Simulation summary

transition-state theory on RPBE gives a single Ir adatom on Co(0001) (remark: the same calculation in r2SCAN+rVV10 missed its lab check on barriers; only a scale, as the barrier is under 3 kT) a jump rate per path along the easiest diffusion direction at 400 °C of 1.4e+11 s⁻¹.

r2SCAN+rVV10 gives the reaction Hf-O + NH3 → Hf-NH2 + H-O of one molecule with one Hf-O bond in amorphous HfO2 (mean over 3 typical bonds) (remark: this method missed its lab check on reaction energies; a learned potential made the glass; the search is unsure in glasses with a metal; at some sites the attacked bond doesn't fully break) a Δ$_{r}$E relative to the infinitely separated molecule and glass, negative if exoergic of 1.55 eV.

r2SCAN ΔSCF on r2SCAN+rVV10 geometries predicts that a B atom (in BCl2; bonded to 2 Cl, and to O of the surface) of the adsorbed product of the step O-H* + BCl3 → O-BCl2* + HCl on hydroxylated α-cristobalite SiO$_{2}$(101) (single silanols, 4.9 OH/nm²) (surface coverage 0.61 nm⁻²) (remark: its lab check passed, but had no case like this; the product may have lower forms) has a B 1s binding energy (referenced to the vacuum level of the adsorbate-free surface, calibrated to one measured line) of 199.26 eV.

harmonic transition-state theory on r2SCAN+rVV10//rev-vdW-DF2 gives the conversion of adsorbed cyclo[CCCHCHCH] into adsorbed CHCHCHCC on the Si-terminated (011) face of PtSi (axis order b < a < c) (remark: the same calculation in rev-vdW-DF2 missed its lab check on barriers) a log10 k$_{fwd}$ (s⁻¹) at 200 °C of -13.8, a log10 k$_{fwd}$ (s⁻¹) at 300 °C of -9.1 and a log10 k$_{fwd}$ (s⁻¹) at 400 °C of -5.8.

RPBE//r2SCAN+rVV10 predicts that the etch step *NbOF + *F → NbOF2(g) (the Nb is an adatom, and takes F from the terrace) on (110) surface of niobium carrying 7.3 F per nm² on the terrace (1.23 nm² slab cell) (remark: not checked against measurements; the open-shell product is less sure) has an energy change of reaction through to fully separated products of 2.60 eV and a desorption energy of the volatile product of 2.24 eV.

HSE06 on r2SCAN geometries predicts that a Ga atom (bonded to 4 O at 1.83 to 1.88 Å) (the higher in coupling of 2 such) in reduced-density amorphous InGaZnO$_{4}$ (ρ = 4.75 g cm⁻³) (undefected host, quenched structure no. 3) (remark: such values missed their lab check; a learned potential made the glass; the sign means little, as η is near 1) has a C_Q(⁷¹Ga) of 17.7 MHz.

one-shot HSE06 on r2SCAN+rVV10 orbitals and geometries gives an unsupported 6-cation-layer Hf$_{0.5}$Zr$_{0.5}$O$_{2}$ (110) slab cleaved from the tetragonal P42/nmc phase (Miller indices referred to a 3.6 × 3.6 × 5.2 Å cell, alternating Hf and Zr planes, 1 NH$_{3}$ adsorbed per 26 Å² cell on each surface) (remark: not checked against measurements; it may have no barrier to the lower form; only metastable) a surface energy per unit area (mean of both faces, relative to the crystal and free NH3 at 0 K) of 1.18 J/m^2, an E$_{rel}$ w.r.t. monoclinic P21/c bulk and NH$_{3}$(g) at 0 K of 448.1 meV per cation and an average adsorption energy E$_{ads}$ per NH$_{3}$ molecule, referenced to the clean slab (negative if favourable) of -1.034 eV.

ωB97M-V/SMD//B3LYP-D4 gives the aqueous oxidation of the Si-H bond of Si(SiH3)F2-H (a cluster model of silicon) by HO2⁻ (3 further explicit waters, etchant at 1 mol/L, multistep oxidation) (remark: this method missed its lab check; probably too high, as this functional overestimates saddles with a long O-O bond) a Δ‡G at 25 °C (greatest increase from the reactants or any preceding local minimum) of 74.0 kJ/mol, a log10 k (Eyring, per bond, k in s⁻¹, 25 °C, 1 M etchant) of -0.2 and a per-bond log_10(k$_{TST}$/L mol⁻¹ s⁻¹) at 25 °C in the dilute limit of 8.8.

HSE06 gives an O–P defect pair (O$_\text{N}$–P$_\text{Si}$) in β-Si$_{3}$N$_{4}$ (charge +1, spin 1/2, on the N site with 3 Si at a mean 1.73 Å, about Cs symmetry, nucleus: Si with 4 N at 1.72 to 1.78 Å, 3.07 Å from the atom with the most spin, mean of 2 alike) (remark: this charge is never the stable one; the isotropic part lacks core polarization) an isotropic ²⁹Si hyperfine parameter A$_{iso}$ of -6.08 MHz and an A$_{dip}$(²⁹Si) (A∥ = A$_{iso}$ + 2A_dip) of -1.11 MHz.

r2SCAN-D4/SMD//B3LYP-D4 predicts that H$_{2}$SO$_{4}$-promoted Si–N hydrolysis of the silicon nitride model cluster Si(NH$_{2}$)$_{2}$(OH)-NHSiH$_{3}$ in water (1 M pre-complexed etchant, +3 explicit H2O, associative route) (remark: this method missed its lab check; in ωB97M-V/SMD it lies below a neighboring minimum, so is no barrier from that side) has a relative Gibbs energy of TS2 (hydrogen transfer, 25 °C, separated reactants as zero) of -70.1 kJ/mol and a ΔG‡ of TS4 (H transfer) measured from the separated reactants at 25 °C of -68.7 kJ/mol.

rev-vdW-DF2//r2SCAN+rVV10 gives the etch reaction 1/2 In2O3(s) + 3 HCl(g) + 2 N2H4(g) → InCl3(N2H4)2(g) + 1.5 H2O(g) of In$_{2}$O$_{3}$ bulk (space group Ia-3) (remark: only r2SCAN+rVV10 has a lab check's verdict) an overall reaction energy, normalised to the number of atoms removed of -2.56 eV.

r2SCAN on r2SCAN+rVV10 geometries predicts that intact adsorbed Si(OEt)4 on clean α-Al$_{2}$O$_{3}$(0001) surface (surface coverage 0.73 nm⁻²) has an adsorbate-induced vacuum level shift relative to the adsorbate-free surface of -1.10 eV.

PBEsol on r2SCAN+rVV10 geometries predicts that the Ru/o-Hf$_{0.5}$Zr$_{0.5}$O$_{2}$/Ru stack in short circuit ((111)-oriented Pca2_1 film, (0001)-oriented metal) (6 cation planes thick, ordered alloy, hcp Ru strained to fit the film, abrupt single-domain model, polarization counted from cubic fluorite, with W in place of all the outermost cations and 1 O added for each outermost cation at its top interface, at the bottom electrode) (remark: the same calculation in r2SCAN+rVV10 missed its lab check; includes any change in the interface's bonding) has a Φ$_{n}$(P away from electrode) − Φ$_{n}$(P toward electrode) of -0.20 eV.

r2SCAN+rVV10//rev-vdW-DF2 predicts that ZnF_ads on iridium (111) (remark: the same calculation in rev-vdW-DF2 missed its lab check) has a ΔE$_{f}$ (vs. Zn(s), HF(g), H$_{2}$(g)) of -1.21 eV.

HSE06 gives an Al–B defect pair (Al$_\text{Si}$–B$_\text{Si}$) in Si (charge -1, spin 1/2, about C3v symmetry, nucleus: Si with 4 Si at 2.36 to 2.37 Å, 6.11 Å from the atom with the most spin, mean of 3 alike) (remark: probably depends on the cell's size) a Voronoi spin population of the atom of 0.017 electrons, a s-orbital spin population in the atom's PAW sphere of 0.001 electrons and a p-orbital spin population in the atom's PAW sphere of 0.008 electrons.

r2SCAN+rVV10 gives perovskite SrTiO3 with 2 In for Ti and 1 O vacancy in 4 formula units (lowest arrangement found, stress-free, space group Cm, pseudocubic axes a ≤ b ≤ c) (remark: not checked against measurements) an a of 3.969 angstrom, a b-axis lattice constant of 4.046 angstrom, a c of 4.089 angstrom, a V/Z of 65.61 Å³, a mean bridging-anion bond angle between neighbouring octahedra of 158.5 deg and a maximum deviation of the cell angles from 90° of 1.9 deg.

HSE06 on r2SCAN geometries predicts that an O atom (neighbours Ga at 1.96 Å (which has 5 O), In at 2.10 Å (6 O), In at 2.27 Å (5 O), In at 2.37 Å (4 O); 2.84 Å from the defect) at an O vacancy (charge +1; the missing O was bonded to 2 In and 1 Ga; nearest metals In at 2.0 Å, Ga at 3.1 Å, In at 3.1 Å, Ga at 3.2 Å and Ga at 3.2 Å) in a-In-Ga-O (cation ratio In:Ga = 1:1) (remark: not checked against measurements; a learned potential made the glass; this form is never the stable one in HSE06) has a ¹⁷O Fermi contact term of -71.0 MHz, a principal ¹⁷O HFCC (smallest in magnitude) of -61.7 MHz, a ¹⁷O hyperfine tensor eigenvalue of second-largest magnitude of -61.8 MHz and a largest-magnitude principal component of the oxygen-17 hyperfine interaction of -89.4 MHz.

HSE06 (partly with r2SCAN force constants) + T-matrix and Boltzmann transport gives substitutional Pd on the Al site in AlN (defect conc. 1E20/cm³, zero charge, 3 unpaired e⁻) (remark: the same calculation in r2SCAN missed its lab check; leaves out scattering by the defect's spin or reorientation) a mean phonon-defect scattering rate τ⁻¹ at 2 THz from the force-constant perturbation V$_{K}$ alone of 0.25 ns⁻¹, a mean phonon-defect scattering rate τ⁻¹ at 3 THz from the force-constant perturbation V$_{K}$ alone of 1.5 ns⁻¹, a mean phonon-defect scattering rate τ⁻¹ at 4 THz from the force-constant perturbation V$_{K}$ alone of 6.9 ns⁻¹, a mean phonon-defect scattering rate τ⁻¹ at 6 THz from the force-constant perturbation V$_{K}$ alone of 160 ns⁻¹, a mean phonon-defect scattering rate τ⁻¹ at 8 THz from the force-constant perturbation V$_{K}$ alone of 84 ns⁻¹ and a mean phonon-defect scattering rate τ⁻¹ at 12 THz from the force-constant perturbation V$_{K}$ alone of 66 ns⁻¹.

unimolecular rate theory on r2SCAN-D4//PBE0-D3(BJ) gives gaseous CH3NCCH2 (10 Pa in 100 Pa N$_{2}$) (remark: the same calculation in ωB97M-V missed its lab check on main-group rates; faster routes may be missing) a log10 of an upper bound on the total one-step unimolecular decomposition rate in s⁻¹ at 100 °C of -11.6, a log10 of an upper bound on the total one-step unimolecular decomposition rate in s⁻¹ at 200 °C of -6.1, a log10 of an upper bound on the total one-step unimolecular decomposition rate in s⁻¹ at 300 °C of -2.6, a log10 of an upper bound on the total one-step unimolecular decomposition rate in s⁻¹ at 400 °C of -0.3 and a conservative (lower-bound) decomposition temperature, total one-step unimolecular rate of 0.01 s⁻¹ of 325 °C.

r2SCAN predicts that Mn on Si's site in 4H-SiC (space group P63mc) (4H polytype, quasi-cubic (k) Si site, charge -2, 5 unpaired electrons) has a Mn displacement from the ideal lattice site of 0.03 angstrom.

DD-r2SCAN predicts that a F–H defect pair (F$_\text{O}$–H$_\text{i}$) in MgO (most stable configuration of each charge state) (remark: the pair may not be bound; not checked against measurements) has a relaxation volume ΔV$_{rel}$ of the +2 charge state, Fermi energy at the valence band edge of 7.6 Å³, a relaxation volume for q = +2, E$_{F}$ at the CBM of 28.4 Å³, a minimum dE_f/dε over defect orientations for biaxial tensile strain in the (001) plane, q = +2, E$_{F}$ at the VBM of -124 meV/%, a (dE_f/dε_∥)_max over orientations, (001) biaxial strain, tension positive, q = +2, E$_{F}$ = E$_{VBM}$ of -119 meV/%, a dE_f/dε for uniaxial stress ∥ [110] (ε > 0 in tension, q = +2, E$_{F}$ = E$_{VBM}$, min. over orientations) of -78 meV/% and a max. dE_f/dε over orientations (uniaxial stress ∥ [110], tensile ε > 0, q = +2, E$_{F}$ = E$_{VBM}$) of -36 meV/%.

r2SCAN+rVV10 predicts that CH$_{3}$F adsorbed on TiN(111) terminated by a NH monolayer that continues the N sublattice (undissociated, 1.08 molecules/nm²) (remark: an idealized termination) has a deformation energy of the surface of 0.02 eV, a distortion energy of the adsorbate, E$_{dist}$,ads of 0.00 eV, an interaction energy (E$_{int}$) of the distorted fragments, adsorbate and surface of -0.23 eV, a ΔE$_{c}$,nl on adsorption (nonlocal dispersion term) of -0.13 eV, a ZPE change on adsorption of 0.02 eV and a highest harmonic ν̃ of the adsorbate of 3112 cm⁻¹.

LAK on r2SCAN geometries predicts that an O atom (bonded to 1 In and 3 Zn; 2.84 Å from the defect) at an O vacancy holding one H (charge +1; as H on metal; the missing O was bonded to 1 In and 3 Zn; nearest metals Zn at 1.9 Å, Zn at 2.0 Å, Zn at 2.1 Å, Zn at 2.7 Å and In at 3.0 Å) in a-In-Zn-O (cation ratio In:Zn = 1:1) (remark: such values missed their lab check; a learned potential made the glass; includes a lasting rearrangement of the glass) has a NQCC C_Q for ¹⁷O of 2.85 MHz.

r2SCAN-D4//ωB97X-D3(BJ) predicts that gaseous Mo(OH)2I2 (remark: the singlet is spin-contaminated, so the true gap may be twice this) has a singlet–triplet energy difference (singlet minus triplet) of 40.5 kJ/mol.

PBEsol on HSE06 geometries predicts that the model's 2 O atoms bonded to two Hf, one Si and one Zr in the amorphous Hf0.5Zr0.5O2 in a stack of Hf$_{0.5}$Zr$_{0.5}$O$_{2}$/SiO$_{2}$ bilayer on (001) silicon (remark: atoms' shifts narrowly missed their lab check; one small model of the interface; includes this model's interface dipole) has an average initial-state O 1s core-level shift relative to the mean binding energy inside the amorphous SiO$_{2}$ on the top surface of the channel of 0.55 eV, a minimum O 1s core-electron binding energy (CEBE) shift in the initial-state picture, relative to the mean CEBE inside the amorphous SiO$_{2}$ atop the channel of 0.53 eV and a maximum O 1s BE shift without core-hole relaxation, w.r.t. the mean inside the a-SiO$_{2}$ on the channel's top side of 0.57 eV.

LDA + Kubo-Greenwood on PBEsol geometries gives Ca randomly substituted for Al in Al$_{2}$Ca (space group #227) (concentration 9% on the aluminum sublattice, 5.9 per 100 sites overall, frozen ions, orientationally averaged) (remark: not checked against measurements) a residual electrical resistivity of 70.3 uOhm cm and a residual resistivity per unit defect concentration of 12 μΩ cm per % of sites.

HISS gives interstitial H in amorphous Ga-Zn oxide (Ga:Zn = 1:1) (162-atom sample no. 5, Fermi level at the conduction band minimum, against ½H2) (remark: a learned potential made the glass; not checked against measurements) a formation energy at the most stable site in charge state +1 of 0.02 eV, a formation energy at the most stable site in charge state -1 (hydride only at charge -1) of -0.25 eV and a defect formation energy at the lowest-energy site (q = -1, OH beside two trapped electrons) of -0.48 eV.

LDA on PBEsol geometries predicts that Al randomly substituted for Ir in Al$_{3}$Ir (space group #194) (concentration 25% on the iridium sublattice, 6.2 per 100 sites overall) (remark: the perfect host distorts too; the lattice partly rebuilt itself on relaxing; a cell changed shape, which a film might not allow) has an electronic density of states at the Fermi energy, N(E$_{F}$) of 0.29 states/(eV atom).

RPBE-D3(0) on r2SCAN+rVV10 geometries gives one C atom on free-standing monolayer h-BN with a divacancy (remark: barely checked against measurements) a binding energy E$_{b}$ at the lowest-energy site (with respect to the isolated atom, positive for binding) of 8.84 eV.

r2SCAN + Landauer transport gives the (10-11)[1-210] symmetric tilt GB in hcp Hf (remark: this method missed its lab check) a RA product of 1.81 fΩ m², a ⟨R⟩, average electron reflection probability of 48.5 % and a Landauer conductance per unit cross-sectional area of 0.2688 ×10¹⁵ S/m².

PBE0-D3(BJ) gives gaseous [LiH]2 a central-atom-to-ligand Li-H distance of 1.750 angstrom, an IAO net atomic charge on the central lithium atom of 0.74 e, a QTAIM atomic charge q(Li) at the central atom of 0.88 e and a distance between the two central atoms of 2.268 angstrom.

transition-state theory on optB88-vdW//r2SCAN+rVV10 gives the reaction C5H7O2* + H* → Hacac at a full inhibitor layer of acetylacetone (enol) (bound by Hacac + OH* → C5H7O2* + H2O; 3.0 per nm²) on hydroxylated monoclinic ZrO2(-111), with 4.5 bridging OH per nm² (1.33 nm² cell) (remark: r2SCAN+rVV10 missed its lab check on layers' densities and losses; a higher saddle may lie on the way; from a constrained structure, not a true saddle; with estimated vibrations) a forward activation energy from the Arrhenius equation at 250 °C of 2.70 eV and a 250 °C rate constant in the forward direction, as log10(k/s⁻¹) of -12.5.